Calculations on a substitutional S impurity adjacent to a substitutional S impurity in carbon (Fd-3m, cubic) (charge -1, spin 1/2, about Cs symmetry, nucleus: C with 4 C at 1.48 to 1.56 Å, 2.43 Å from the atom with the most spin, mean of 2 alike) with PBEsol on HSE06 geometries yield a carbon-13 contact hyperfine coupling of 34.3 MHz, a ¹³C anisotropic hyperfine parameter b (A∥ = a + 2b) of 1.41 MHz and a spin density integrated over the atom's Voronoi cell of 0.014 electrons.
Calculations on Ag on the Si site in 4H-silicon carbide (4H polytype, charge -2, spin 1/2, on the hexagonal site of Si, about C1 symmetry, nucleus: C with 3 Si at 1.81 to 1.83 Å and 1 Ag at 2.14 Å, 3.44 Å from the atom with the most spin) with r2SCAN on HSE06 geometries (remark: in a test radical the isotropic part was over 25% off the all-electron value) yield a carbon-13 contact hyperfine coupling of 38.1 MHz and a ¹³C anisotropic hyperfine parameter b (A∥ = a + 2b) of 22.7 MHz.